| Compound | Space group | Case | Method | Energy of cleavage [J/m^2] |
|---|---|---|---|---|
| VSn3SSe7 | Pm | sheet, 2 layers | r2SCAN+D3(BJ) | 0.3 |
| Sc4C2F3 | No. 164 | 2D form, 1 monolayer | rVV10 | 0.3 |